DFT results

Bi2InTaO7 in Imma was studied in r2SCAN, where its elastic stiffness constant C11 equals 231 GPa, its elastic stiffness constant C12 equals 120 GPa, its elastic stiffness constant C13 equals 100 GPa, its elastic stiffness constant C22 equals 330 GPa, its elastic stiffness constant C23 equals 117 GPa and its elastic stiffness constant C33 equals 255 GPa.
Within HSE06, V₁₅TiO₂₄ in P1, triclinic is found to have a computed bandgap energy of 0.82 eV.